Relaxed structures from a DFT study of Na on Ge's site in Ge4Se3S (P-1)

They can include metastable forms and reference structures, such as a clean host or a free molecule. Learned potentials proposed many of the starting structures, and made any amorphous part.

A periodic cell (Ge31NaS8Se24, atomic moments summing to 0.7 μB), relaxed in HSE06:
64
Lattice="-11.7588 0.0165 -0.0215 3.5389 -2.9523 -10.8487 -3.7098 -11.5476 0.0072" pbc="T T T"
Ge -11.818 -13.329 -9.634
Ge -5.908 -13.438 -9.525
Ge -9.384 -10.533 -9.521
Ge -6.981 -7.664 -9.491
Ge 1.33 -4.708 -9.457
Ge -1.028 -7.662 -9.398
Ge -4.526 -4.836 -9.431
Se -8.405 -13.841 -9.267
Se -2.549 -13.733 -9.261
Se -6.009 -10.902 -9.287
Se -0.09 -10.889 -9.321
Ge -3.443 -10.632 -9.284
Se -3.542 -8.067 -9.255
Se -1.176 -5.1 -9.288
Se -9.482 -8.002 -9.228
Se -7.045 -5.139 -9.198
S -8.911 -10.926 -7.147
S -4.048 -5.197 -7.079
S -9.969 -5.029 -7.12
Se -7.65 -2.144 -7.129
S -3.215 -10.919 -6.966
Se -6.513 -8.029 -7.015
Se -1.825 -2.243 -7.039
Se -0.643 -7.84 -6.942
Ge -8.845 -13.31 -6.799
Ge -6.489 -10.587 -6.803
Ge -3.984 -7.617 -6.782
Ge -1.663 -4.81 -6.786
Ge -3.055 -13.249 -6.716
Ge -9.955 -7.436 -6.728
Ge -7.606 -4.669 -6.736
Na -12.222 -10.655 -6.466
Ge -4.316 -9.774 -4.21
Ge -1.979 -6.97 -4.214
Ge -3.109 -1.201 -4.169
Ge -10.199 -9.67 -4.054
Ge -7.869 -6.913 -4.128
Ge -5.422 -3.993 -4.14
Ge 0.43 -3.95 -4.116
Ge -9.024 -1.157 -4.061
Se -11.229 -6.487 -3.855
Se -4.289 -12.318 -3.847
Se -10.195 -12.245 -3.824
S -1.93 -9.385 -3.816
S -7.845 -9.327 -3.771
Se -5.361 -6.517 -3.816
S -3.042 -3.599 -3.79
S -8.944 -3.535 -3.788
Se -4.837 -9.41 -1.694
Se -2.412 -6.487 -1.685
Se -5.948 -3.588 -1.657
Se -3.534 -0.693 -1.671
Se -10.768 -9.33 -1.613
Se -8.33 -6.432 -1.634
Se -11.84 -3.583 -1.638
Se -9.45 -0.666 -1.613
Ge -13.303 -9.66 -1.454
Ge -7.35 -9.711 -1.397
Ge -2.595 -3.968 -1.42
Ge -8.458 -3.913 -1.408
Ge -4.887 -6.894 -1.281
Ge -10.832 -6.79 -1.341
Ge -6.028 -1.067 -1.346
Ge -0.193 -1.07 -1.339

A periodic cell (Ge31NaS8Se24, charge +1), relaxed in HSE06:
64
Lattice="-11.7588 0.0165 -0.0215 3.5389 -2.9523 -10.8487 -3.7098 -11.5476 0.0072" pbc="T T T"
Ge -11.769 -13.432 -9.645
Ge -9.389 -10.547 -9.629
Ge -1.347 -7.698 -9.615
Ge -7.13 -7.636 -9.623
Ge -5.767 -13.41 -9.483
Ge -4.477 -4.766 -9.501
Se -0.05 -10.982 -9.379
Ge -3.434 -10.356 -9.392
Se -3.894 -7.856 -9.39
Ge 1.407 -4.842 -9.363
Se -8.281 -13.768 -9.269
Se -9.67 -7.995 -9.279
Se -7.013 -5.121 -9.302
Se -5.879 -10.9 -9.08
Se -1.114 -5.225 -9.091
Se -2.483 -13.842 -9.013
S -8.91 -10.945 -7.199
Se -7.518 -2.217 -7.155
Se -1.374 -8.415 -7.082
Se -6.806 -7.928 -7.076
S -4.119 -5.081 -7.109
S -2.744 -10.178 -7.048
S -9.739 -5.222 -7.045
Se -1.726 -2.305 -6.961
Ge -8.754 -13.332 -6.804
Ge -9.439 -7.595 -6.752
Ge -4.065 -7.5 -6.819
Ge -7.378 -4.731 -6.797
Ge -6.618 -10.453 -6.66
Ge -1.777 -4.829 -6.646
Na -11.77 -10.91 -6.504
Ge 0.712 -2.077 -6.495
Ge -11.23 -3.976 -4.209
Ge -3.108 -1.17 -4.159
Ge -4.344 -9.711 -4.142
Ge -7.882 -6.917 -4.099
Ge -2.089 -6.942 -4.12
Ge -5.455 -3.989 -4.127
Ge -10.221 -9.677 -4.003
Ge -8.981 -1.15 -4.039
Se -4.273 -12.267 -3.908
Se -11.313 -6.486 -3.945
Se -10.161 -12.257 -3.789
S -7.861 -9.324 -3.753
Se -5.408 -6.513 -3.758
S -3.064 -3.59 -3.818
S -8.897 -3.546 -3.8
S -1.97 -9.334 -3.731
Se -11.866 -3.568 -1.789
Se -8.394 -6.439 -1.663
Se -4.861 -9.428 -1.644
Se -10.766 -9.311 -1.582
Se -2.464 -6.45 -1.641
Se -5.966 -3.574 -1.642
Se -9.43 -0.667 -1.612
Se -3.507 -0.703 -1.643
Ge -2.627 -3.914 -1.467
Ge -13.297 -9.668 -1.398
Ge -7.369 -9.728 -1.386
Ge -10.898 -6.771 -1.409
Ge -8.49 -3.908 -1.412
Ge -0.181 -1.063 -1.39
Ge -6.004 -1.057 -1.315
Ge -4.917 -6.926 -1.196

A periodic cell (Ge31NaS8Se24, charge -1), relaxed in DD-RSH-CAM with forces of up to 0.24 eV/Å left:
64
Lattice="-11.7588 0.0165 -0.0215 3.5389 -2.9523 -10.8487 -3.7098 -11.5476 0.0072" pbc="T T T"
Ge -11.807 -13.323 -9.674
Ge -5.899 -13.422 -9.518
Ge -9.387 -10.539 -9.537
Ge -6.972 -7.662 -9.495
Ge 1.34 -4.71 -9.451
Ge -1.004 -7.692 -9.367
Ge -4.513 -4.822 -9.431
Se -8.38 -13.842 -9.256
Se -5.986 -10.899 -9.254
Se -0.081 -10.895 -9.312
Ge -3.425 -10.627 -9.279
Se -2.529 -13.743 -9.234
Se -3.514 -8.072 -9.207
Se -9.456 -8.009 -9.227
Se -7.022 -5.142 -9.215
Se -1.155 -5.128 -9.24
S -8.894 -10.934 -7.163
Se -7.615 -2.175 -7.171
S -4.044 -5.191 -7.091
S -9.951 -5.056 -7.129
S -3.189 -10.942 -6.974
Se -6.498 -8.02 -7.03
Se -1.821 -2.249 -7.046
Se -0.606 -7.94 -6.927
Ge -8.83 -13.307 -6.805
Ge -6.491 -10.566 -6.796
Ge -3.984 -7.596 -6.771
Ge -1.671 -4.79 -6.783
Ge -7.6 -4.687 -6.774
Ge -3.055 -13.258 -6.732
Ge -9.944 -7.464 -6.745
Na -12.184 -10.908 -6.427
Ge -1.964 -6.977 -4.259
Ge -4.327 -9.774 -4.209
Ge -3.124 -1.183 -4.162
Ge -7.879 -6.898 -4.137
Ge -5.441 -3.974 -4.128
Ge 0.419 -3.947 -4.12
Ge -10.205 -9.65 -4.046
Ge -9.038 -1.169 -4.026
Se -4.321 -12.301 -3.834
Se -10.213 -12.223 -3.803
S -1.951 -9.38 -3.828
S -7.862 -9.301 -3.753
Se -11.234 -6.463 -3.85
Se -5.383 -6.489 -3.8
S -3.076 -3.568 -3.778
S -8.961 -3.524 -3.771
Se -4.852 -9.39 -1.709
Se -2.429 -6.474 -1.733
Se -8.354 -6.405 -1.656
Se -11.857 -3.568 -1.663
Se -5.968 -3.568 -1.658
Se -3.56 -0.669 -1.676
Se -10.79 -9.304 -1.623
Se -9.477 -0.642 -1.616
Ge -13.315 -9.64 -1.477
Ge -7.354 -9.696 -1.395
Ge -2.598 -3.97 -1.423
Ge -8.467 -3.904 -1.405
Ge -4.884 -6.884 -1.282
Ge -10.848 -6.771 -1.345
Ge -6.038 -1.059 -1.334
Ge -0.218 -1.062 -1.337

A periodic cell (Ge31NaS8Se24, atomic moments summing to 0.7 μB), relaxed in DD-RSH-CAM:
64
Lattice="-11.7588 0.0165 -0.0215 3.5389 -2.9523 -10.8487 -3.7098 -11.5476 0.0072" pbc="T T T"
Ge -11.813 -13.327 -9.613
Ge -5.916 -13.434 -9.525
Ge -9.385 -10.537 -9.498
Ge -6.979 -7.666 -9.486
Ge -1.016 -7.67 -9.384
Ge -4.524 -4.829 -9.429
Ge 1.342 -4.704 -9.446
Se -8.401 -13.842 -9.261
Se -2.536 -13.737 -9.252
Se -6.01 -10.907 -9.286
Se -0.08 -10.9 -9.291
Ge -3.454 -10.626 -9.284
Se -1.155 -5.117 -9.278
Se -3.524 -8.072 -9.246
Se -9.467 -8.011 -9.216
Se -7.031 -5.148 -9.192
S -8.889 -10.938 -7.146
S -4.037 -5.208 -7.092
S -9.957 -5.046 -7.125
Se -1.826 -2.258 -7.052
Se -7.633 -2.159 -7.128
S -3.241 -10.936 -6.98
Se -6.498 -8.035 -7.026
Se -0.627 -7.866 -6.944
Ge -8.838 -13.311 -6.804
Ge -6.478 -10.584 -6.814
Ge -3.981 -7.615 -6.79
Ge -1.666 -4.81 -6.798
Ge -3.072 -13.257 -6.73
Ge -9.951 -7.447 -6.731
Ge -7.605 -4.677 -6.748
Na -12.303 -10.708 -6.446
Ge -4.319 -9.77 -4.191
Ge -1.978 -6.966 -4.212
Ge -3.11 -1.19 -4.167
Ge -7.876 -6.904 -4.128
Ge -5.417 -3.981 -4.128
Ge -11.324 -3.934 -4.127
Ge -10.19 -9.671 -4.043
Ge -9.019 -1.161 -4.043
Se -11.238 -6.479 -3.852
Se -4.301 -12.309 -3.84
Se -10.199 -12.241 -3.816
S -1.941 -9.374 -3.813
S -7.847 -9.308 -3.771
Se -5.371 -6.505 -3.828
S -3.047 -3.578 -3.785
S -8.946 -3.524 -3.78
Se -4.845 -9.388 -1.699
Se -2.424 -6.474 -1.697
Se -5.955 -3.579 -1.662
Se -3.537 -0.68 -1.682
Se -10.778 -9.321 -1.619
Se -8.339 -6.426 -1.644
Se -11.847 -3.571 -1.646
Se -9.455 -0.66 -1.614
Ge -13.302 -9.661 -1.465
Ge -7.348 -9.706 -1.411
Ge -10.833 -6.789 -1.352
Ge -2.593 -3.965 -1.432
Ge -8.456 -3.915 -1.413
Ge -0.194 -1.064 -1.35
Ge -4.895 -6.875 -1.318
Ge -6.018 -1.064 -1.349

A periodic cell (Ge31NaS8Se24, charge +1), relaxed in DD-RSH-CAM:
64
Lattice="-11.7588 0.0165 -0.0215 3.5389 -2.9523 -10.8487 -3.7098 -11.5476 0.0072" pbc="T T T"
Ge -11.773 -13.424 -9.633
Ge -9.399 -10.553 -9.617
Ge -1.344 -7.711 -9.603
Ge -7.129 -7.637 -9.613
Ge -5.761 -13.406 -9.47
Ge -4.474 -4.769 -9.498
Ge -3.433 -10.362 -9.384
Se -3.885 -7.868 -9.395
Ge 1.413 -4.845 -9.35
Se -8.267 -13.776 -9.265
Se -0.044 -10.988 -9.342
Se -9.66 -8.004 -9.276
Se -7.003 -5.126 -9.305
Se -5.87 -10.904 -9.063
Se -1.098 -5.245 -9.084
Se -2.475 -13.856 -8.992
S -8.903 -10.949 -7.199
Se -7.506 -2.22 -7.159
S -2.743 -10.179 -7.051
Se -1.373 -8.426 -7.081
Se -6.807 -7.935 -7.074
S -4.107 -5.093 -7.121
S -9.717 -5.23 -7.048
Se -1.724 -2.319 -6.961
Ge -8.75 -13.328 -6.817
Ge -9.424 -7.592 -6.761
Ge -4.049 -7.503 -6.836
Ge -7.37 -4.729 -6.813
Ge -6.62 -10.453 -6.659
Ge -1.778 -4.836 -6.66
Ge 0.699 -2.077 -6.488
Na -11.753 -10.931 -6.448
Ge -11.232 -3.972 -4.214
Ge -3.108 -1.173 -4.161
Ge -4.345 -9.706 -4.134
Ge -7.885 -6.927 -4.097
Ge -2.089 -6.94 -4.115
Ge -5.462 -3.982 -4.122
Ge -10.224 -9.673 -3.994
Se -11.317 -6.477 -3.953
Ge -8.984 -1.152 -4.026
Se -4.28 -12.255 -3.912
Se -10.167 -12.246 -3.783
Se -5.418 -6.504 -3.759
S -3.08 -3.583 -3.815
S -8.909 -3.539 -3.793
S -7.873 -9.324 -3.747
S -1.978 -9.325 -3.728
Se -11.873 -3.555 -1.807
Se -8.41 -6.426 -1.68
Se -2.485 -6.44 -1.65
Se -3.514 -0.692 -1.659
Se -4.87 -9.413 -1.647
Se -10.775 -9.301 -1.589
Se -5.966 -3.57 -1.649
Se -9.443 -0.655 -1.62
Ge -2.625 -3.912 -1.48
Ge -13.298 -9.663 -1.405
Ge -7.369 -9.727 -1.392
Ge -10.904 -6.768 -1.426
Ge -8.484 -3.905 -1.419
Ge -0.187 -1.06 -1.409
Ge -5.999 -1.061 -1.324
Ge -4.934 -6.914 -1.22

A periodic cell (Ge31NaS8Se24, charge -1), relaxed in HSE06:
64
Lattice="-11.7588 0.0165 -0.0215 3.5389 -2.9523 -10.8487 -3.7098 -11.5476 0.0072" pbc="T T T"
Ge -11.805 -13.332 -9.669
Ge -5.897 -13.432 -9.524
Ge -9.378 -10.552 -9.547
Ge -6.965 -7.671 -9.501
Ge 1.344 -4.731 -9.455
Ge -1.004 -7.691 -9.386
Ge -4.511 -4.83 -9.438
Se -8.39 -13.843 -9.262
Se -5.99 -10.902 -9.259
Se -0.088 -10.886 -9.34
Ge -3.422 -10.634 -9.296
Se -1.163 -5.122 -9.255
Se -2.537 -13.754 -9.242
Se -3.523 -8.071 -9.22
Se -9.461 -8.014 -9.239
Se -7.028 -5.14 -9.217
S -8.906 -10.932 -7.156
S -4.052 -5.19 -7.083
S -9.951 -5.059 -7.117
Se -7.638 -2.142 -7.142
S -3.192 -10.929 -6.977
Se -6.502 -8.021 -7.02
Se -1.816 -2.249 -7.038
Se -0.624 -7.887 -6.927
Ge -8.837 -13.315 -6.798
Ge -6.492 -10.578 -6.787
Ge -3.98 -7.606 -6.765
Ge -1.667 -4.798 -6.775
Ge -7.595 -4.677 -6.759
Ge -3.034 -13.257 -6.724
Ge -9.938 -7.474 -6.743
Na -12.19 -10.71 -6.484
Ge -1.971 -6.975 -4.25
Ge -4.328 -9.775 -4.215
Ge -3.129 -1.184 -4.164
Ge -10.206 -9.651 -4.052
Ge -7.878 -6.903 -4.141
Ge -5.441 -3.974 -4.131
Ge 0.425 -3.951 -4.127
Ge -9.04 -1.149 -4.061
Se -11.229 -6.479 -3.853
Se -4.316 -12.31 -3.842
Se -10.212 -12.23 -3.817
S -1.948 -9.383 -3.817
S -7.854 -9.316 -3.759
Se -5.373 -6.498 -3.803
S -3.065 -3.578 -3.783
S -8.949 -3.518 -3.779
Se -4.851 -9.4 -1.7
Se -2.424 -6.479 -1.71
Se -11.852 -3.582 -1.656
Se -3.556 -0.681 -1.662
Se -10.783 -9.319 -1.614
Se -8.343 -6.42 -1.644
Se -5.964 -3.581 -1.646
Se -9.465 -0.656 -1.621
Ge -13.319 -9.647 -1.458
Ge -7.36 -9.7 -1.384
Ge -2.605 -3.968 -1.409
Ge -8.473 -3.908 -1.398
Ge -4.889 -6.885 -1.264
Ge -10.848 -6.777 -1.331
Ge -6.045 -1.062 -1.33
Ge -0.214 -1.066 -1.328

A periodic cell (Ge31NaS8Se24, charge -1), relaxed in DD-RSH-CAM with forces of up to 0.22 eV/Å left:
64
Lattice="-11.7588 0.0165 -0.0215 3.5389 -2.9523 -10.8487 -3.7098 -11.5476 0.0072" pbc="T T T"
Ge -11.811 -13.304 -9.664
Ge -5.903 -13.421 -9.524
Ge -9.395 -10.545 -9.533
Ge -6.97 -7.667 -9.501
Ge 1.339 -4.717 -9.455
Ge -0.998 -7.685 -9.37
Ge -4.513 -4.822 -9.435
Se -8.383 -13.843 -9.263
Se -5.982 -10.9 -9.26
Se -0.085 -10.882 -9.253
Ge -3.422 -10.628 -9.286
Se -1.157 -5.119 -9.256
Se -2.536 -13.75 -9.243
Se -3.509 -8.071 -9.214
Se -9.455 -8.014 -9.237
Se -7.023 -5.145 -9.221
S -8.894 -10.932 -7.162
Se -7.619 -2.164 -7.164
S -4.042 -5.189 -7.095
S -9.943 -5.052 -7.133
Se -1.819 -2.251 -7.054
S -3.189 -10.94 -6.979
Se -6.496 -8.02 -7.033
Se -0.613 -7.923 -6.927
Ge -8.833 -13.304 -6.81
Ge -6.492 -10.567 -6.804
Ge -3.982 -7.596 -6.778
Ge -9.95 -7.461 -6.761
Ge -1.667 -4.792 -6.792
Ge -7.592 -4.681 -6.777
Ge -3.052 -13.258 -6.738
Na -12.213 -10.855 -6.267
Ge -1.969 -6.974 -4.256
Ge -4.329 -9.774 -4.213
Ge -3.125 -1.185 -4.169
Ge -7.877 -6.899 -4.146
Ge -5.435 -3.978 -4.135
Ge 0.422 -3.951 -4.126
Ge -10.191 -9.65 -4.042
Ge -9.042 -1.182 -4.011
Se -11.237 -6.467 -3.859
Se -4.322 -12.302 -3.842
Se -10.215 -12.229 -3.808
S -1.954 -9.378 -3.824
S -7.853 -9.303 -3.759
Se -5.381 -6.492 -3.802
S -3.069 -3.571 -3.786
S -8.954 -3.53 -3.771
Se -4.852 -9.392 -1.709
Se -2.429 -6.478 -1.726
Se -8.352 -6.414 -1.659
Se -11.861 -3.572 -1.669
Se -5.969 -3.572 -1.663
Se -3.557 -0.673 -1.678
Se -10.791 -9.306 -1.624
Se -9.472 -0.649 -1.606
Ge -13.315 -9.645 -1.473
Ge -7.354 -9.701 -1.398
Ge -10.848 -6.771 -1.351
Ge -2.602 -3.972 -1.427
Ge -8.466 -3.913 -1.405
Ge -4.883 -6.885 -1.279
Ge -6.035 -1.063 -1.342
Ge -0.217 -1.065 -1.342
